formula  space group  theory  distance between the nearest rhodium and zinc atoms [Å]  distance between the nearest scandium and rhodium atoms [Å]
ScRh5Zn4  P4/mmm, #123  r²SCAN  2.59  2.70